DFT results

SiO₂-covered Si(111), Si atom (bonded to 3 O at 1.60 to 1.64 Å and 1 Si at 2.38 Å; 1.3 Å from the defect's centre; 2.2 Å into the amorphous SiO2 from the interface) at an O vacancy (charge 0; 2.2 Å into the amorphous SiO2 from the interface) in a stack
functional: r2SCAN ΔSCF on HSE06 geometries
remark: atoms' shifts narrowly missed their lab check; one small model of the interface; the frozen core made Si's shifts 12% too large in test molecules
core-level Si 2p binding-energy shift (relative to the same atom without the defect): -0.70 eV